Computed values

According to r2SCAN+rVV10, ordered Mg0.2Hg0.8Se in I-4 has an enthalpy of formation of -0.5 eV/atom.

At the DFT-LDA level, Zr3O in R32 shows an enthalpy of formation of -1.6 eV/atom.

According to DFT (r2SCAN), LiPrW2O8 in P-1 has an enthalpy of formation of -2.7 eV/atom.

According to DFT (r2SCAN), Zr4SiN2 in Cmcm has an enthalpy of formation of -1.4 eV/atom.

At the DFT (r2SCAN) level, Zn4Te3Se in P-43m shows an enthalpy of formation of -0.6 eV/atom.

According to r2SCAN+rVV10, PtZn15Sn16Sb16P16 in P1 has an enthalpy of formation of -0.1 eV/atom.

According to r2SCAN+rVV10, LaVO4 in P21/c has an enthalpy of formation of -3.3 eV/atom.

According to DFT (r2SCAN), ordered Hf0.5Zr0.5O2 in P2_1 has an enthalpy of formation of -3.8 eV/atom.

At the r2SCANh level, Ti4Zr12PbBa15O48 in R3m shows an enthalpy of formation of -3.5 eV/atom.

At the r2SCAN+rVV10 level, ScCuTe2 in C2/m shows an enthalpy of formation of -0.9 eV/atom.

According to hybrid DFT (HSE06), V2SiO5 in I4_1/amd has an enthalpy of formation of -2.9 eV/atom.

According to DFT (r2SCAN), Mo5W4 in I4/mmm has an enthalpy of formation of 0.0 eV/atom.

At the r2SCAN+rVV10 level, InSbSe in P-3m1 shows an enthalpy of formation of -0.4 eV/atom.

At the HSEsol level, IrZn15Sn16Sb32 in P-4 shows an enthalpy of formation of -0.1 eV/atom.

At the r2SCAN+D4 level, HgAs in P-3m1 shows an enthalpy of formation of 0.0 eV/atom.

At the r2SCAN+rVV10 level, Sc5Sb2 in Cmcm shows an enthalpy of formation of -0.8 eV/atom.

According to r2SCAN+rVV10, HgCd3Te4 in I-42m has an enthalpy of formation of -0.4 eV/atom.

According to HSEsol, CaZn15Be16Te32 in I-4m2 has an enthalpy of formation of -0.5 eV/atom.

According to r2SCANh, Zr5HfN5 in C2/m has an enthalpy of formation of -1.8 eV/atom.

According to r2SCAN+U, NbCrCaSrO6 in Pc has an enthalpy of formation of -3.1 eV/atom.

According to DFT (r2SCAN), CaLaPd2In4 in Amm2 has an enthalpy of formation of -0.7 eV/atom.

According to r2SCAN+U, Sr11CaCo6Si12O42 in P1 has an enthalpy of formation of -3.0 eV/atom.

At the r2SCAN+rVV10 level, BaGe3 in P6_3/mmc shows an enthalpy of formation of -0.4 eV/atom.

At the DFT (r2SCAN) level, Fe4Ni15As in C2/m shows an enthalpy of formation of -0.1 eV/atom.

At the hybrid DFT (HSE06) level, V8Mg7CaO16 in P-1 shows an enthalpy of formation of -2.6 eV/atom.

According to DFT (r2SCAN), VBa2S4 in P2_1/m has an enthalpy of formation of -1.9 eV/atom.

According to DFT (r2SCAN), MgFeGaO4 in P4122 has an enthalpy of formation of -2.2 eV/atom.

According to r2SCAN+rVV10, Zn4Mg13Sr2 in C2/m has an enthalpy of formation of -0.1 eV/atom.

At the optB86b-vdW level, Ta2S in Cmcm (non-spin-polarized) shows an enthalpy of formation of -0.6 eV/atom.

According to DFT (r2SCAN), In2Eu2Ca2N in I4_1/amd has an enthalpy of formation of -0.8 eV/atom.

At the r2SCANh level, Zn16Se15Br in Cm shows an enthalpy of formation of -0.8 eV/atom.

At the r2SCANh level, Zn8MoTe7O32 in C2 shows an enthalpy of formation of -1.3 eV/atom.